First-principles data

## CaZrO3 (10-11) in R-3, No. 148, 9.2-Å-thick slab
HSE06 results
mean distance to the nearest neighbour: 2.045 Å
distance between the film's outermost nuclei: 8.554 Å
shortest distance between two atoms: 1.891 Å

## Ba2IrO4 (100) in I4/mmm, No. 139, 6.0-Å-thick slab
r2SCAN results
mean distance to the nearest neighbour: 2.225 Å
distance between the film's outermost nuclei: 4.195 Å
shortest distance between two atoms: 1.972 Å

## AuSn3Sb (100) in P21/c, No. 14, 9.6-Å-thick slab
PBEsol results
mean distance to the nearest neighbour: 2.849 Å
distance between the film's outermost nuclei: 7.193 Å
shortest distance between two atoms: 2.791 Å

## La2PtAs (110) in Cmcm, No. 63, 8.1-Å-thick slab
r2SCAN results
mean distance to the nearest neighbour: 2.900 Å
distance between the film's outermost nuclei: 7.119 Å
shortest distance between two atoms: 2.841 Å

## Ir3Co4 in R-3m, (11-20) surface, 3.9 Å film
r2SCAN results
mean distance to the nearest neighbour: 2.378 Å
distance between the film's outermost nuclei: 2.507 Å
shortest distance between two atoms: 2.246 Å

## SrCu, (11-20) film, about 8 Å thick, with Li for the outermost Cu
PBEsol results
mean distance to the nearest neighbour: 2.838 Å
height between the outermost atoms: 7.223 Å
distance from a replaced site to the nearest atom of the rest of the film: 2.697 Å

## CoSn4 in I41/acd, (001) surface, 11.5 Å film
r2SCAN results
mean distance to the nearest neighbour: 2.643 Å
distance between the film's outermost nuclei: 8.900 Å
shortest distance between two atoms: 2.581 Å

## Ca2Zn3Al (010) in Cm, No. 8, 8.9-Å-thick slab
r2SCAN results
mean distance to the nearest neighbour: 2.739 Å
distance between the film's outermost nuclei: 6.869 Å
shortest distance between two atoms: 2.562 Å